Computed values

At the r2SCAN+rVV10 level, TbErCl6 (C2, no. 5) shows an in-plane electron effective mass of 1.3 m_e, a DOS effective mass md* of the conduction band of 1.8 m_e, an electron effective density of states (Nc) at room temperature of 6.2e+19 per cm³, an energy offset of the second conduction band from the first of 0.08 eV, a mh of 2.0 m_e and a hole eff. mass (in-plane) of 4.8 m_e.

According to r2SCAN+rVV10, Hg(BF4)Cl (C2/m, no. 12) has an in-plane electron effective mass of 0.79 m_e, a DOS effective mass md* of the conduction band of 0.80 m_e, an electron effective density of states (Nc) at room temperature of 1.8e+19 per cm³, an energy offset of the second conduction band from the first of 0.92 eV, a mh of 2.2 m_e and a hole eff. mass (in-plane) of 1.6 m_e.

According to r2SCAN+U+rVV10, MgCo2Cl6 (C2/m, no. 12) has an in-plane electron effective mass of 21 m_e, a DOS effective mass md* of the conduction band of 23 m_e, an electron effective density of states (Nc) at room temperature of 2.8e+21 per cm³, a splitting between the lowest CB and the next like-spin CB of 0.00 eV, a mh of 5.2 m_e and a hole eff. mass (in-plane) of 3.8 m_e.

According to r2SCAN+rVV10, TaTe4I (P-1) has an in-plane electron effective mass of 0.66 m_e, a DOS effective mass md* of the conduction band of 2.0 m_e, an electron effective density of states (Nc) at room temperature of 7.2e+19 per cm³, an energy offset of the second conduction band from the first of 0.64 eV, a mh of 0.72 m_e and a hole eff. mass (in-plane) of 0.57 m_e.

At the r2SCAN+rVV10 level, NaCHN4·H2O (Pmma) shows an in-plane electron effective mass of 2.8 m_e, a DOS effective mass md* of the conduction band of 2.8 m_e, an electron effective density of states (Nc) at room temperature of 1.2e+20 per cm³, an energy offset of the second conduction band from the first of 0.81 eV, a mh of 1.8 m_e and a hole eff. mass (in-plane) of 2.0 m_e.

According to r2SCAN+rVV10, CaBi2F12 (P-1, no. 2) has an in-plane electron effective mass of 1.2 m_e, a DOS effective mass md* of the conduction band of 1.2 m_e, an electron effective density of states (Nc) at room temperature of 3.1e+19 per cm³, an energy offset of the second conduction band from the first of 0.53 eV, a mh of 34 m_e and a hole eff. mass (in-plane) of 28 m_e.

At the r2SCAN+rVV10 level, FeC6N2H4Br2 (Pmc21, no. 26) shows an in-plane electron effective mass of 2.8 m_e, a DOS effective mass md* of the conduction band of 3.2 m_e, an electron effective density of states (Nc) at room temperature of 1.4e+20 per cm³, a splitting between the lowest CB and the next like-spin CB of 0.00 eV, a mh of 26 m_e and a hole eff. mass (in-plane) of 37 m_e.

At the r2SCAN+rVV10 level, NaCl·H2O (Pmma, no. 51) shows an in-plane electron effective mass of 0.48 m_e, a DOS effective mass md* of the conduction band of 0.46 m_e, an electron effective density of states (Nc) at room temperature of 7.8e+18 per cm³, an energy offset of the second conduction band from the first of 1.55 eV, a mh of 6.1 m_e and a hole eff. mass (in-plane) of 5.5 m_e.

According to r2SCAN+U+rVV10, Mn5SnO12 (C2/m, no. 12) has an in-plane electron effective mass of 1.2 m_e, a DOS effective mass md* of the conduction band of 1.4 m_e, an electron effective density of states (Nc) at room temperature of 4.3e+19 per cm³, a splitting between the lowest CB and the next like-spin CB of 0.14 eV, an energy separation to the opposite-spin conduction band minimum of 0.88 eV and a mh of 4.6 m_e.

According to r2SCAN+rVV10, YScBr6 (C2) has an in-plane electron effective mass of 2.3 m_e, a DOS effective mass md* of the conduction band of 2.8 m_e, an electron effective density of states (Nc) at room temperature of 1.2e+20 per cm³, an energy offset of the second conduction band from the first of 0.05 eV, a mh of 1.7 m_e and a hole eff. mass (in-plane) of 4.0 m_e.

According to r2SCAN+rVV10, Tl2H2Se (C2/m, no. 12) has an in-plane electron effective mass of 0.29 m_e, a DOS effective mass md* of the conduction band of 0.45 m_e, an electron effective density of states (Nc) at room temperature of 7.5e+18 per cm³, an energy offset of the second conduction band from the first of 1.43 eV, a mh of 1.6 m_e and a hole eff. mass (in-plane) of 1.9 m_e.

At the r2SCAN+rVV10 level, GaGeBr (Cmcm) shows an in-plane electron effective mass of 0.091 m_e, a DOS effective mass md* of the conduction band of 0.14 m_e, an electron effective density of states (Nc) at room temperature of 1.3e+18 per cm³, an energy offset of the second conduction band from the first of 0.15 eV, a mh of 0.16 m_e and a hole eff. mass (in-plane) of 0.11 m_e.